When the Mo self-interstitial in BaMo3O10 (barium trimolybdate) (space group P21/c) is calculated with r2SCAN with HSE06 band edges, the zero phonon line (electron capture at charge +6) is 2.25 eV, the relaxation energy (electron capture at charge +6) is 0.88 eV, the mean phonon energy (electron capture at charge +6) is 62 meV, the lower bound on the Huang Rhys factor (electron capture at charge +6) is 14.2, the classical barrier to nonradiative capture (electron capture at charge +6) is 0.53 eV and the emission peak if radiative (electron capture at charge +6) is 1.37 eV. When a substitutional F impurity at the O site in lithium niobate-type magnesium metatitanate is calculated with r2SCAN with HSE06 band edges (remark: further charges may be stable), the zero phonon line (hole capture at charge 0) is 4.12 eV, the relaxation energy (hole capture at charge 0) is 0.92 eV, the mean phonon energy (hole capture at charge 0) is 81 meV, the lower bound on the Huang Rhys factor (hole capture at charge 0) is 11.3, the classical barrier to nonradiative capture (hole capture at charge 0) is 2.78 eV and the emission peak if radiative (hole capture at charge 0) is 3.20 eV.